formula	space group	system	theory	result
YNiRuGe2	I-4m2	-	DFT-r2SCAN	net magnetic moment 0.00 μB per atom
trigonal NaBiNi2O6	P312, No. 149	-	r²SCAN+U	density 5.55 g/cm³; energy above competing phases 79 meV/atom
beta-mercuric chromate	-	(112) facet	HSE06, with the vacuum from r²SCAN+rVV10	ionisation energy by HSE06 at the most stable face 7.73 eV; electron affinity by HSE06 5.03 eV
monoclinic ThU3Re8	Cm, No. 8	-	DFT-r2SCAN	formation energy -0.03 eV per atom